Relaxed structures from a DFT study of interstitial O in YAl3N4 (Cm)

They can include metastable forms and reference structures, such as a clean host or a free molecule. Learned potentials proposed many of the starting structures, and made any amorphous part.

A periodic cell (Al27N36OY9, charge +2), relaxed in r2SCAN with forces of up to 0.42 eV/Å left:
73
Lattice="0 -9.8123 0 9.1326 0 5.0285 -8.6343 -4.9061 5.0669" pbc="T T T"
Y 0.035 -3.274 0.024
N 0.068 -8.131 1.303
N 0.187 -4.864 1.44
N 0.128 -1.645 1.378
Al 1.756 -8.093 2.047
Al 1.896 -4.872 2.15
Al 1.815 -1.681 2.122
Al -1.317 -11.4 2.497
Al -1.349 -8.154 2.485
Al -1.294 -4.927 2.528
N -1.195 -9.788 3.448
N 4.797 -8.127 3.428
N -1.25 -6.545 3.503
N 4.624 -4.865 3.508
N -4.903 -3.276 3.49
N -1.4 -3.243 3.491
N 4.718 -1.59 3.505
N -4.607 -9.798 3.932
N 1.279 -8.153 3.906
N -4.676 -6.563 3.86
N 1.313 -4.873 4.033
N 1.332 -1.648 3.999
Al -5.638 -5.016 4.332
Al -5.616 -11.3 4.444
Al -5.52 -8.174 4.444
Al 6.323 -4.896 4.41
Al 0.42 -9.798 4.462
Al 6.362 -8.109 4.488
Al 0.396 -6.538 4.499
Al 0.344 -3.251 4.505
Al 6.371 -1.644 4.467
Y 3.228 -8.205 4.933
Y -3.041 -13.09 5.096
Y 9.091 -9.819 5.051
Y -2.674 -9.749 5.066
Y 9.064 -6.451 5.066
Y -2.8 -6.443 5.104
Y 3.264 -1.745 5.191
Y 3.208 -4.787 5.258
O -4.666 -4.803 6.138
N 3.346 -9.843 6.341
N 3.37 -6.551 6.302
N -6.194 -4.887 6.305
N -2.221 -4.788 6.313
N -2.575 -11.445 6.354
N -2.588 -8.108 6.432
N 6.117 -4.954 6.436
N 6.107 -1.579 6.449
N -5.792 -11.452 6.475
N 0.081 -9.787 6.476
N 6.038 -8.173 6.484
N -5.803 -8.146 6.524
N 0.173 -6.586 6.493
N 0.263 -3.198 6.508
Al 5.534 -3.27 7.046
N 3.634 -3.24 7.039
Al -0.856 -11.434 7.096
Al 5.076 -9.783 7.099
Al -0.859 -8.148 7.128
Al 5.085 -6.575 7.077
Al -0.609 -4.89 7.1
Al 1.82 -9.781 7.449
Al 1.87 -6.61 7.438
Al -4.023 -11.405 7.534
Al -4.071 -8.132 7.535
Al 1.8 -13.024 7.634
Al -3.453 -4.862 7.686
N 1.865 -4.948 8.385
N 1.919 -11.367 8.513
N 2.001 -8.193 8.464
N -1.476 -4.887 8.94
N -1.428 -11.409 8.955
N -1.401 -8.173 9.013

A periodic cell (Al27N36OY9, charge +2), relaxed in r2SCAN with forces of up to 0.39 eV/Å left:
73
Lattice="0 -9.8123 0 9.1326 0 5.0285 -8.6343 -4.9061 5.0669" pbc="T T T"
N 0.085 -8.184 1.291
N 0.081 -4.921 1.292
N 0.117 -1.648 1.397
Al 1.778 -8.251 2.034
Al 1.775 -4.858 2.033
Al 1.84 -1.648 2.094
Al -1.356 -8.207 2.48
Al -1.358 -4.894 2.483
Al -1.381 -1.647 2.493
Al 4.91 -6.552 2.791
N -1.23 -6.552 3.408
N 4.714 -1.649 3.4
N -1.322 -9.827 3.539
N 4.706 -8.251 3.493
N 4.705 -4.859 3.503
N -1.327 -3.275 3.543
N -4.618 -9.829 3.947
N 1.25 -8.185 3.869
N -4.601 -6.553 3.932
N 1.248 -4.92 3.867
N -4.615 -3.271 3.954
N 1.276 -1.648 3.956
Al -5.578 -11.458 4.338
Al 0.383 -9.807 4.423
Al 0.38 -6.553 4.404
Al 0.379 -3.301 4.418
Al 6.333 -1.647 4.431
Al 6.292 -8.359 4.485
Al -5.485 -8.183 4.453
Al -5.481 -4.921 4.454
Al 6.29 -4.748 4.492
Y 3.14 -8.213 5.034
Y -2.691 -6.554 5.026
Y 8.942 -6.549 4.994
Y 3.133 -4.896 5.042
Y 3.227 -1.643 5.048
Y -8.605 -8.157 5.051
Y -8.602 -4.951 5.053
Y -2.768 -12.934 5.285
Y -2.774 -9.992 5.277
N -6.092 -11.459 6.292
O -4.548 -11.445 6.275
N 3.376 -6.555 6.34
N 3.424 -9.821 6.384
N 0.253 -9.735 6.424
N -2.574 -8.243 6.367
N 6.075 -8.182 6.449
N -2.575 -4.871 6.368
N 0.25 -3.375 6.421
N 3.424 -3.281 6.388
N -5.826 -8.191 6.506
N 0.11 -6.554 6.463
N -5.826 -4.919 6.503
N 6.073 -4.921 6.454
N 6.055 -1.646 6.468
N -2.047 -11.459 7.136
Al -0.195 -11.46 7.067
Al 5.119 -9.823 7.128
Al -0.825 -8.183 7.09
Al 5.082 -6.552 7.085
Al -0.825 -4.931 7.089
Al 5.119 -3.28 7.132
Al 1.95 -9.739 7.465
Al -4.074 -8.175 7.493
Al 1.905 -6.553 7.471
Al -4.078 -4.937 7.492
Al 1.947 -3.366 7.466
N 1.784 -11.46 8.347
N 2.03 -8.162 8.474
N 2.031 -4.943 8.474
N -1.548 -11.462 8.645
N -1.385 -8.159 8.96
N -1.382 -4.95 8.959

A periodic cell (Al27N36OY9, charge +2), relaxed in r2SCAN with forces of up to 0.23 eV/Å left:
73
Lattice="0 -9.8123 0 9.1326 0 5.0285 -8.6343 -4.9061 5.0669" pbc="T T T"
N 0.006 -8.219 1.261
N 0.004 -4.898 1.264
N 0.132 -1.653 1.331
Al 1.738 -8.195 2.011
Al 1.739 -4.914 2.008
Al 1.837 -1.648 2.061
Al -1.408 -8.171 2.414
Al -1.411 -4.937 2.417
Al -1.393 -1.647 2.382
N -1.27 -9.831 3.357
N -1.282 -6.556 3.43
N -1.273 -3.277 3.357
N 4.647 -1.646 3.422
N 4.786 -8.209 3.473
N 4.783 -4.896 3.476
N 1.229 -4.941 3.85
N 1.235 -8.164 3.851
N -4.715 -6.553 3.942
N 1.267 -1.647 3.925
N -4.583 -9.821 4.01
N -4.581 -3.282 4.012
N 7.188 -6.553 4.205
Al 0.373 -9.794 4.297
Al 0.371 -3.312 4.295
Al 0.339 -6.555 4.412
Al 6.264 -1.646 4.447
Al -5.535 -8.21 4.48
Al -5.532 -4.894 4.48
Al 6.246 -8.376 4.664
Al 6.244 -4.73 4.665
Al -5.053 -11.458 4.902
Y 3.144 -8.181 4.959
Y -2.797 -6.549 5.013
Y 3.14 -4.927 4.96
Y -8.266 -11.462 5.063
Y 3.179 -11.458 5.08
Y -2.572 -9.81 5.088
Y -2.569 -3.293 5.093
O -3.56 -11.456 6.041
N -6.253 -11.46 6.319
N 0.03 -9.696 6.261
N 3.302 -6.554 6.311
N 0.031 -3.409 6.261
N 3.382 -9.767 6.355
N -2.62 -8.175 6.392
N -2.62 -4.929 6.392
N 3.382 -3.339 6.354
N -5.858 -8.213 6.514
N 5.964 -8.197 6.549
N 0.08 -6.553 6.496
N -5.859 -4.896 6.514
N 5.962 -4.907 6.549
N 5.974 -1.646 6.468
Al -0.041 -11.458 6.932
Al -0.903 -8.141 7.099
Al 4.977 -6.551 7.12
Al -0.904 -4.967 7.098
Al 5.04 -9.835 7.171
Al 5.04 -3.27 7.174
Al 1.897 -9.721 7.396
Al 1.896 -3.382 7.395
Al -4.099 -8.183 7.495
Al 1.863 -6.552 7.467
Al -4.1 -4.922 7.494
Al -3.607 -11.457 7.784
N 1.492 -11.457 7.941
N -1.65 -11.457 7.974
N 1.987 -8.196 8.455
N 1.99 -4.906 8.454
N -1.459 -8.169 8.993
N -1.458 -4.936 8.993
Y 0.474 -8.162 10.054
Y 0.476 -4.957 10.053

A periodic cell (Al27N36OY9, charge +2, atomic moments summing to 1.4 μB), relaxed in r2SCAN with forces of up to 0.24 eV/Å left:
73
Lattice="0 -9.8123 0 9.1326 0 5.0285 -8.6343 -4.9061 5.0669" pbc="T T T"
N -0.003 -8.218 1.254
N -0.005 -4.889 1.254
N 0.136 -1.648 1.34
Al 1.724 -8.201 2.009
Al 1.722 -4.906 2.009
Al 1.841 -1.646 2.064
Al -1.412 -8.174 2.414
Al -1.415 -4.931 2.414
Al -1.39 -1.646 2.386
N -1.269 -9.828 3.362
N -1.277 -6.553 3.423
N -1.271 -3.277 3.362
N 4.651 -1.647 3.417
N 4.781 -8.212 3.479
N 4.781 -4.894 3.48
N 1.241 -8.163 3.848
N 1.241 -4.943 3.848
N -4.71 -6.554 3.939
N 1.272 -1.648 3.927
N -4.572 -9.824 4.014
N -4.573 -3.28 4.015
N 7.068 -6.556 4.229
Al 0.38 -9.791 4.295
Al 0.378 -3.316 4.295
Al 0.346 -6.553 4.403
Al 6.27 -1.647 4.44
Al -5.527 -8.213 4.479
Al -5.524 -4.894 4.478
Al 6.259 -8.4 4.661
Al 6.258 -4.706 4.661
Al -5.053 -11.458 4.895
Y 3.145 -8.194 4.97
Y -2.791 -6.552 5.008
Y 3.145 -4.915 4.972
Y -8.291 -11.456 5.071
Y 3.189 -11.46 5.076
Y -2.56 -9.822 5.105
Y -2.56 -3.287 5.107
O -3.574 -11.458 6.064
N -6.281 -11.459 6.294
N 0.033 -9.702 6.252
N 3.305 -6.555 6.308
N 0.031 -3.406 6.253
N 3.384 -9.779 6.365
N -2.617 -8.177 6.387
N -2.618 -4.931 6.388
N 3.382 -3.328 6.364
N -5.859 -8.213 6.513
N 5.961 -8.202 6.545
N 0.086 -6.554 6.49
N -5.859 -4.894 6.511
N 5.959 -4.902 6.544
N 5.982 -1.647 6.465
Al -0.03 -11.459 6.91
Al -0.9 -8.14 7.095
Al 4.98 -6.552 7.115
Al -0.9 -4.968 7.096
Al 5.047 -9.836 7.175
Al 5.045 -3.269 7.176
Al 1.896 -9.724 7.398
Al 1.894 -3.381 7.397
Al -4.1 -8.182 7.49
Al 1.868 -6.553 7.465
Al -4.101 -4.924 7.49
Al -3.676 -11.458 7.794
N -1.627 -11.456 8.001
N 1.476 -11.458 7.953
N 1.995 -8.198 8.45
N 1.996 -4.907 8.45
N -1.445 -8.16 8.987
N -1.445 -4.946 8.988
Y 0.489 -8.151 10.051
Y 0.488 -4.96 10.052

A periodic cell (Al27N36OY9, charge +1, atomic moments summing to 0.7 μB), relaxed in r2SCAN with forces of up to 0.46 eV/Å left:
73
Lattice="0 -9.8123 0 9.1326 0 5.0285 -8.6343 -4.9061 5.0669" pbc="T T T"
N -0.01 -8.242 1.271
N -0.012 -4.873 1.27
N 0.129 -1.651 1.341
Al 1.722 -8.186 1.997
Al 1.721 -4.924 1.997
Al 1.841 -1.648 2.057
Al -1.418 -8.185 2.426
Al -1.419 -4.924 2.426
Al -1.39 -1.648 2.396
N -1.271 -9.837 3.389
N -1.273 -6.556 3.429
N -1.273 -3.272 3.389
N 4.656 -1.645 3.412
N 4.775 -8.221 3.474
N 4.773 -4.882 3.477
N 1.246 -8.162 3.845
N 1.247 -4.946 3.847
N -4.705 -6.553 3.939
N 1.279 -1.648 3.92
N -4.575 -9.82 4.008
N -4.568 -3.286 4.013
N 7.071 -6.553 4.231
Al 0.387 -9.79 4.31
Al 0.388 -3.319 4.307
Al 0.353 -6.554 4.404
Al 6.276 -1.647 4.437
Al -5.527 -8.212 4.475
Al -5.524 -4.893 4.475
Al 6.289 -8.312 4.642
Al 6.287 -4.794 4.643
Al -5.093 -11.46 4.89
Y 3.156 -8.188 4.961
Y -2.787 -6.55 5.01
Y 3.157 -4.918 4.965
Y -2.57 -13.068 5.137
Y -8.401 -11.462 5.059
Y 3.193 -11.46 5.071
Y -2.581 -9.84 5.127
O -3.651 -11.454 6.058
N -6.329 -11.461 6.266
N 0.072 -9.694 6.262
N 3.313 -6.555 6.308
N 0.071 -3.412 6.261
N 3.383 -9.78 6.359
N -2.611 -8.177 6.384
N -2.61 -4.926 6.385
N 3.384 -3.325 6.362
N -5.858 -8.213 6.504
N 0.087 -6.553 6.494
N -5.857 -4.896 6.503
N 5.985 -1.647 6.471
N 5.964 -8.204 6.555
N 5.963 -4.902 6.556
Al -0.05 -11.458 6.957
Al -0.892 -8.148 7.099
Al 4.99 -6.553 7.111
Al -0.89 -4.959 7.101
Al 5.046 -9.831 7.17
Al 5.048 -3.275 7.174
Al 1.89 -9.727 7.391
Al 1.888 -3.377 7.39
Al -4.094 -8.19 7.496
Al 1.874 -6.552 7.46
Al -4.095 -4.914 7.495
Al -3.564 -11.456 7.808
N -1.665 -11.458 7.89
N 1.489 -11.458 7.973
N 1.997 -8.195 8.447
N 1.999 -4.908 8.446
N -1.449 -8.17 8.989
N -1.448 -4.934 8.99
Y 0.485 -8.153 10.048
Y 0.486 -4.961 10.048

A periodic cell (Al27N36OY9, charge -2), relaxed in r2SCAN with forces of up to 0.17 eV/Å left:
73
Lattice="0 -9.8123 0 9.1326 0 5.0285 -8.6343 -4.9061 5.0669" pbc="T T T"
Y 0.092 -6.559 0.061
N 0.201 -8.24 1.387
N 0.159 -4.896 1.388
N 0.065 -1.607 1.403
Al 1.87 -1.426 2.049
Al 1.871 -4.881 2.138
Al 1.819 -8.209 2.307
Al -1.377 -4.892 2.449
Al -1.352 -11.437 2.523
Al -1.298 -8.191 2.493
Al 4.73 -9.782 2.71
N 2.876 -9.716 2.755
N -1.26 -6.508 3.436
N 4.769 -4.888 3.446
N -1.265 -9.793 3.507
N 4.932 -8.061 3.536
N -1.309 -3.306 3.483
N 4.908 -1.706 3.519
N -4.532 -6.614 3.787
N -4.678 -9.835 3.932
N -4.677 -3.325 3.891
N 1.101 -11.475 4.011
Al -5.572 -5.032 4.038
N 1.275 -4.88 4.005
N 1.105 -8.086 4.102
Al -5.534 -11.488 4.437
Al -5.513 -8.134 4.43
Al 0.34 -9.803 4.534
Al 6.463 -8.153 4.537
Al 0.324 -6.478 4.517
Al 6.393 -4.89 4.466
Al 0.322 -3.267 4.495
Al 6.443 -1.652 4.549
Y 3.142 -1.553 4.809
Y 3.189 -8.24 4.862
Y -8.425 -4.938 5.012
Y -2.797 -13.091 5.1
Y -2.778 -9.791 5.063
Y -8.519 -8.14 5.12
Y -2.736 -6.506 5.077
Y 3.244 -4.885 5.05
O -6.343 -5.576 5.488
N 3.362 -9.817 6.309
N 3.387 -6.612 6.276
N 3.368 -3.151 6.274
N -2.549 -11.42 6.398
N -2.544 -8.164 6.399
N 6.014 -4.899 6.446
N 6.111 -8.207 6.497
N 0.033 -6.529 6.499
N -2.588 -4.889 6.461
N 0.042 -3.24 6.499
N 6.058 -1.626 6.545
N -5.804 -11.481 6.59
N 0.104 -9.799 6.559
N -5.777 -8.179 6.557
Al 5.109 -6.615 7.006
Al 5.056 -9.824 7.08
Al 5.05 -3.216 7.058
Al -0.846 -11.423 7.156
Al -0.848 -8.171 7.163
Al -0.849 -4.886 7.182
Al 1.839 -6.581 7.325
Al 1.843 -3.206 7.341
Al 1.904 -9.802 7.461
Al -3.997 -8.16 7.543
Al -3.98 -11.432 7.563
N 1.942 -4.889 8.102
N 2.011 -8.15 8.427
N 1.992 -11.451 8.456
N -1.307 -11.406 9.047
N -1.307 -8.191 9.052
N -1.338 -4.903 9.052

A periodic cell (Al27N36OY9), relaxed in r2SCAN with forces of up to 0.51 eV/Å left:
73
Lattice="0 -9.8123 0 9.1326 0 5.0285 -8.6343 -4.9061 5.0669" pbc="T T T"
Y 0.026 -6.547 0.024
N 0.171 -8.199 1.371
N 0.161 -4.901 1.363
N 0.111 -1.627 1.377
N 2.831 -9.733 2.041
Al 1.864 -4.88 2.108
Al 1.797 -1.63 2.146
Al 1.801 -8.082 2.224
Al -1.32 -8.195 2.475
Al -1.337 -4.904 2.458
Al -1.345 -1.629 2.489
N -1.216 -6.538 3.436
N 4.725 -4.899 3.438
N -1.218 -9.808 3.48
N 4.79 -8.149 3.498
N -1.242 -3.284 3.458
N 4.804 -1.658 3.497
N -4.57 -6.576 3.857
N -4.627 -3.27 3.906
N 1.231 -11.465 4.012
N -4.653 -9.814 3.972
N 1.244 -8.135 4.049
Al -5.5 -4.939 4.046
N 1.281 -4.893 3.978
Al -5.53 -11.46 4.466
Al 0.382 -9.809 4.519
Al -5.513 -8.151 4.455
Al 6.391 -8.174 4.502
Al 0.373 -6.514 4.503
Al 6.344 -4.898 4.46
Al 0.368 -3.272 4.495
Al 6.394 -1.636 4.511
Y 3.229 -8.195 5.033
Y -8.491 -4.917 5.047
Y 3.226 -4.901 5.045
Y 3.21 -1.616 5
Y -2.734 -13.09 5.069
Y -2.73 -9.812 5.07
Y -8.598 -8.169 5.082
Y -2.706 -6.534 5.054
O -6.195 -5.209 5.702
N -2.572 -11.45 6.411
N 3.361 -9.823 6.394
N -2.571 -8.17 6.407
N 3.386 -6.566 6.359
N -2.555 -4.908 6.421
N 3.376 -3.232 6.359
N 0.098 -9.81 6.54
N 6.07 -8.202 6.498
N 0.066 -6.549 6.498
N 6.037 -4.902 6.476
N 0.07 -3.252 6.502
N 6.052 -1.62 6.518
N -5.813 -11.443 6.557
N -5.811 -8.136 6.553
Al 5.068 -9.818 7.13
Al 5.12 -6.582 7.059
Al 5.096 -3.235 7.08
Al -0.867 -11.44 7.153
Al -0.867 -8.179 7.151
Al -0.836 -4.901 7.163
Al 1.836 -6.58 7.401
Al 1.838 -3.238 7.412
Al -4.028 -11.448 7.544
Al 1.874 -9.816 7.501
Al -4.029 -8.162 7.538
Al -3.898 -4.903 7.664
N 1.949 -4.913 8.256
N 1.988 -11.463 8.478
N 2.002 -8.162 8.465
N -1.394 -11.434 9.026
N -1.386 -8.182 9.025
N -1.363 -4.902 9.034

A periodic cell (Al54N72OY18, charge +2, atomic moments summing to 1.4 μB), relaxed in r2SCAN with forces of up to 0.42 eV/Å left:
145
Lattice="-6.4205 -3.2708 -10.0826 -5.9223 -11.4476 0.0128 -11.8446 6.5415 0.0256" pbc="T T T"
Y -18.237 -9.734 -10.049
Y -18.249 -6.458 -10.028
Y -18.23 -3.335 -9.995
Y -18.231 -0.057 -10.031
O -19.125 -4.904 -8.885
N -12.24 -13.128 -8.776
N -12.236 -9.793 -8.791
N -12.092 -6.574 -8.815
N -21.764 -4.911 -8.784
N -12.099 -3.245 -8.81
N -12.178 0.047 -8.754
N -18.074 -8.068 -8.694
N -15.284 -6.618 -8.748
N -15.276 -3.182 -8.73
N -18.05 -1.713 -8.675
N -18.08 1.605 -8.72
N -15.461 -9.792 -8.625
N -21.33 -8.16 -8.569
N -9.47 -8.208 -8.589
N -9.48 -4.913 -8.624
N -9.519 -1.621 -8.634
N -15.412 0.007 -8.597
Al -10.551 -9.765 -8.021
Al -16.363 -8.156 -7.969
Al -22.402 -6.598 -7.991
Al -10.424 -6.55 -8.04
Al -15.403 -4.903 -8.03
Al -10.431 -3.271 -8.039
Al -16.336 -1.63 -7.955
Al -10.479 0.01 -8.004
Al -16.383 1.637 -7.975
Al -13.698 -9.836 -7.668
Al -13.493 -6.674 -7.673
Al -13.49 -3.134 -7.66
Al -7.772 -1.641 -7.659
Al -19.562 -8.139 -7.583
Al -7.721 -4.919 -7.64
Al -19.552 -1.664 -7.58
Al -13.649 0.049 -7.636
Al -18.919 -4.907 -7.163
N -16.964 -4.909 -6.999
N -13.737 -4.908 -6.875
N -13.555 -11.451 -6.675
N -13.53 -8.218 -6.656
N -7.643 -3.279 -6.663
N -7.596 -6.557 -6.65
N -13.511 -1.582 -6.649
N -13.503 1.666 -6.636
N -19.368 -6.58 -6.484
N -19.35 -3.224 -6.493
N -11.054 -9.811 -6.161
N -11.114 -6.528 -6.181
N -11.126 -3.289 -6.181
N -5.156 -1.641 -6.176
N -16.909 -8.173 -6.062
N -16.897 -1.617 -6.053
N -11.02 0.003 -6.13
N -16.954 1.652 -6.111
Al -11.946 -11.45 -5.652
Al -11.93 -8.196 -5.617
N -17.255 -4.905 -5.602
Al -11.953 -4.91 -5.639
Al -6.03 -3.274 -5.633
Al -11.915 -1.606 -5.609
Al -17.832 0.029 -5.585
Al -11.901 1.625 -5.593
Al -17.91 -6.742 -5.302
Al -17.895 -3.059 -5.314
Y -9.146 -9.818 -5.051
Y -9.152 -6.544 -5.09
Y -9.173 -3.267 -5.086
Y -3.251 -1.633 -5.064
Y -14.974 -8.19 -4.995
Y -15.097 -4.916 -5.034
Y -14.957 -1.611 -4.989
Y -9.094 0.002 -5.045
Y -15.018 1.654 -5.03
N -9.001 -4.907 -3.751
N -8.967 -11.45 -3.708
N -8.985 -8.161 -3.719
N -14.91 -6.518 -3.68
N -14.898 -3.309 -3.694
N -8.988 -1.652 -3.717
N -14.865 0.034 -3.668
N -8.978 1.62 -3.676
N -14.887 3.289 -3.674
N -12.243 -8.172 -3.609
N -6.305 -6.533 -3.592
N -12.256 -4.911 -3.642
N -6.301 -3.277 -3.604
N -12.242 -1.636 -3.596
N -6.302 -0.004 -3.621
N -12.215 1.649 -3.56
N -18.152 -6.579 -3.401
N -18.166 -3.218 -3.417
Al -7.286 -4.909 -3.018
Al -7.265 -1.646 -3.001
Al -7.253 1.63 -2.977
Al -7.296 -11.444 -2.911
Al -7.306 -8.132 -2.92
Al -13.192 -6.536 -2.945
Al -13.182 -3.288 -2.949
Al -13.163 0.026 -2.924
Al -13.213 3.253 -2.875
Al -10.469 -8.166 -2.608
Al -10.467 -4.908 -2.617
Al -4.532 -3.276 -2.602
Al -10.474 -1.633 -2.611
Al -16.368 0.009 -2.588
Al -4.53 0 -2.607
Al -10.463 1.638 -2.572
Al -16.356 -6.547 -2.509
Al -16.357 -3.262 -2.535
N -10.328 -9.8 -1.634
N -10.368 -6.535 -1.621
N -16.232 -4.895 -1.556
N -4.386 -4.909 -1.615
N -10.378 -3.271 -1.62
N -16.209 -1.616 -1.623
N -4.415 -1.636 -1.621
N -10.358 -0.015 -1.588
N -10.316 3.262 -1.563
N -7.862 -4.921 -1.173
N -7.849 -8.152 -1.072
N -13.737 -6.54 -1.074
N -13.711 -3.294 -1.086
N -7.839 -1.64 -1.139
N -13.692 0.031 -1.062
N -1.946 0.005 -1.087
N -7.805 1.651 -1.128
N -13.75 3.264 -1.027
Al -8.713 -3.296 -0.684
Al -8.689 0.03 -0.663
Al -8.727 -9.799 -0.574
Al -8.742 -6.533 -0.593
Al -14.609 -1.622 -0.569
Al -2.805 -1.643 -0.578
Al -8.697 3.272 -0.567
Al -14.623 -4.901 -0.545
Al -14.628 1.627 -0.545
Y -5.943 -4.918 -0.091
Y -5.88 -8.198 -0.037
Y -5.918 -1.633 -0.034
Y -5.888 1.689 -0.037
Y -11.853 6.492 -0.007

A periodic cell (Al54N72OY18, charge +1, atomic moments summing to 0.7 μB), relaxed in r2SCAN with forces of up to 0.14 eV/Å left:
145
Lattice="-6.4205 -3.2708 -10.0826 -5.9223 -11.4476 0.0128 -11.8446 6.5415 0.0256" pbc="T T T"
Y -12.217 -11.46 -10.046
Y -18.234 -9.752 -10.041
Y -18.241 -3.299 -10.04
Y -18.246 -0.043 -10.03
O -18.811 -4.903 -8.866
N -12.294 -13.172 -8.767
N -12.29 -9.737 -8.776
N -12.103 -6.564 -8.809
N -21.796 -4.913 -8.829
N -12.115 -3.245 -8.805
N -18.086 -8.08 -8.689
N -15.294 -6.616 -8.736
N -15.285 -3.185 -8.717
N -18.055 -1.698 -8.677
N -12.193 0.039 -8.743
N -18.096 1.606 -8.717
N -15.489 -9.789 -8.611
N -21.34 -8.156 -8.573
N -9.478 -8.213 -8.597
N -9.494 -4.915 -8.626
N -9.548 -1.623 -8.625
N -15.424 0.011 -8.593
Al -10.566 -13.066 -8.063
Al -10.559 -9.839 -8.065
Al -16.383 -8.152 -7.959
Al -10.433 -6.565 -8.04
Al -15.426 -4.903 -8.005
Al -10.447 -3.275 -8.036
Al -16.351 -1.628 -7.952
Al -10.493 0.01 -7.995
Al -16.396 1.655 -7.98
Al -13.727 -9.822 -7.664
Al -13.507 -6.673 -7.672
Al -13.509 -3.135 -7.659
Al -7.801 -1.65 -7.659
Al -19.578 -8.134 -7.586
Al -7.737 -4.917 -7.638
Al -19.562 -1.669 -7.588
Al -13.666 0.049 -7.633
Al -18.873 -4.906 -7.148
N -16.916 -4.913 -6.886
N -13.739 -4.908 -6.875
N -13.58 -11.449 -6.676
N -7.608 -6.559 -6.654
N -13.551 -8.205 -6.637
N -7.673 -3.286 -6.65
N -13.525 -1.582 -6.645
N -13.516 1.667 -6.631
N -19.357 -6.579 -6.481
N -19.338 -3.223 -6.494
N -11.066 -9.822 -6.169
N -11.113 -6.534 -6.175
N -11.138 -3.29 -6.175
N -5.179 -1.633 -6.189
N -11.037 0 -6.121
N -16.974 1.658 -6.116
N -16.921 -8.179 -6.046
N -16.906 -1.61 -6.045
Al -11.963 -11.448 -5.661
Al -11.938 -8.206 -5.628
Al -6.002 -6.509 -5.61
Al -11.958 -4.916 -5.639
Al -6.048 -3.264 -5.646
Al -11.93 -1.61 -5.605
Al -11.917 1.623 -5.585
N -17.273 -4.906 -5.527
Al -17.925 -6.753 -5.28
Al -17.909 -3.044 -5.293
Y -9.19 -13.075 -5.081
Y -9.149 -9.821 -5.07
Y -9.149 -6.553 -5.084
Y -9.19 -3.272 -5.076
Y -14.986 -8.191 -4.985
Y -15.106 -4.921 -5.039
Y -14.967 -1.61 -4.984
Y -9.107 0.007 -5.042
Y -15.039 1.662 -5.036
N -9.007 -4.915 -3.752
N -8.98 -11.454 -3.726
N -8.981 -8.175 -3.716
N -14.914 -6.52 -3.668
N -14.908 -3.312 -3.703
N -8.991 -1.649 -3.718
N -14.876 0.046 -3.682
N -8.978 1.62 -3.668
N -14.898 3.303 -3.689
N -12.245 -8.177 -3.606
N -6.318 -6.528 -3.598
N -12.263 -4.914 -3.639
N -6.312 -3.272 -3.606
N -12.251 -1.635 -3.593
N -6.31 -0.003 -3.614
N -12.224 1.648 -3.552
N -18.162 -6.587 -3.382
N -18.18 -3.221 -3.405
Al -7.293 -4.907 -3.017
Al -7.27 -1.643 -2.997
Al -7.254 1.629 -2.969
Al -7.313 -11.445 -2.915
Al -7.303 -8.136 -2.89
Al -13.195 -6.54 -2.938
Al -13.202 -3.286 -2.948
Al -13.186 0.025 -2.921
Al -13.232 3.252 -2.873
Al -10.466 -8.173 -2.608
Al -10.466 -4.918 -2.615
Al -4.54 -3.272 -2.611
Al -10.475 -1.632 -2.611
Al -16.381 0.007 -2.596
Al -4.53 0 -2.61
Al -10.465 1.642 -2.571
Al -16.362 -6.544 -2.501
Al -16.369 -3.259 -2.537
N -16.232 -1.613 -1.659
N -10.323 -9.801 -1.631
N -10.364 -6.542 -1.616
N -16.237 -4.892 -1.558
N -4.394 -4.909 -1.629
N -10.369 -3.274 -1.634
N -4.425 -1.638 -1.624
N -10.346 -0.013 -1.599
N -10.318 3.26 -1.554
N -7.877 -4.918 -1.173
N -13.736 -6.538 -1.066
N -13.738 -3.288 -1.093
N -7.843 -1.639 -1.133
N -13.72 0.023 -1.068
N -1.968 0 -1.095
N -7.804 1.65 -1.116
N -7.823 -8.151 -1.048
N -13.767 3.261 -1.028
Al -8.72 -3.294 -0.675
Al -8.691 0.029 -0.652
Al -8.714 -9.787 -0.567
Al -8.73 -6.544 -0.582
Al -2.819 -1.645 -0.578
Al -8.698 3.274 -0.558
Al -14.637 -4.895 -0.536
Al -14.659 -1.623 -0.525
Al -14.647 1.62 -0.542
Y -5.955 -4.903 -0.097
Y -11.839 -3.221 0.015
Y -5.923 -1.63 -0.03
Y -5.879 1.686 -0.034
Y -11.875 6.487 -0.017
